Calculated properties

monoclinic Ga3Al3NAs5 (Pm), uniaxially strained by -2.4% along [001]
functional: PET-MAD-S 1.6 (machine-learned potential)
strain energy: 4.980 meV/atom
uniaxial stress (+ tensile, − compressive): -3.252 GPa

monoclinic CuAlAs2P2 (C2), -1.5% (001) biaxial strain, out-of-plane dimension fixed
functional: DFT (PBEsol)
strain energy: 5.071 meV/atom
average of the two in-plane principal stresses (tension taken as positive): -2.980 GPa

rhombohedral B2NP (R3m), under biaxial strain of +0.8% in the (11-20) plane
functional: PET-MAD-S 1.6 (machine-learned potential)
strain energy: 1.785 meV/atom
average of the two in-plane principal stresses (tension taken as positive): 4.025 GPa

cubic CuCo2O4 (copper cobaltite) (Fd-3m), under biaxial strain of -0.8% in the (001) plane
functional: PET-OMat-S (machine-learned potential)
strain energy: 0.787 meV/atom
average of the two in-plane principal stresses (tension taken as positive): -1.585 GPa

rhombohedral ordered HgSe0.25Te0.75 (R3m), under biaxial strain of -3% in the (0001) plane
functional: DFT (PBEsol)
strain energy: 14.61 meV/atom
average of the two in-plane principal stresses (tension taken as positive): -2.356 GPa

LiNbO3 (C2/m), +1% uniaxial strain along [010]
functional: CHGNet 0.3.0+D3(BJ) (machine-learned potential)
strain energy: 0.346 meV/atom
uniaxial stress (+ tensile, − compressive): 0.866 GPa

trigonal tellurium, under biaxial strain of -0.5% in the (10-10) plane
functional: DFT-LDA
strain energy: 0.333 meV/atom
average of the two in-plane principal stresses (tension taken as positive): -0.358 GPa

hexagonal Mg2Ni, under biaxial strain of +0.75% in the (10-10) plane
functional: MACE-MPA-0 (machine-learned potential)
strain energy: 0.716 meV/atom
average of the two in-plane principal stresses (tension taken as positive): 0.875 GPa